At the r²SCAN level, ScHfZnAl in P4mm shows a density of states at the Fermi level of 0.35 per eV per atom.